| formula | space group | theory | result |
|---|---|---|---|
| V-Ru-Co compound VRuCo2 | P4/mmm, tetragonal | DFT-HSE06 | elastic-constant Debye temperature T_D 599.9 K |
| ordered Ba5Sb0.5P3.5 | C2, monoclinic | r2SCAN+rVV10 | m_h* (harmonic average over directions) 0.684 mₑ; formation energy referenced to the Cmce phases of Ba5P4 and Ba5Sb4 18.78 meV/atom |